| Crystal | Case | Functional | Remark | Built-in voltage (top electron barrier minus bottom, at zero displacement field) [V] |
|---|---|---|---|---|
| a shorted capacitor of polar (Pca21) Hf0.5Zr0.5O2 (111) between Ir(111) electrodes | 6 cation planes thick, ordered alloy, fcc Ir strained to fit the film, abrupt single-domain model, polarization counted from cubic fluorite, with 1 O removed for each outermost cation at its top interface | PBEsol on r2SCAN+rVV10 geometries | not checked against measurements; such voltages were far off in lab checks, mostly with the wrong sign | -0.54 |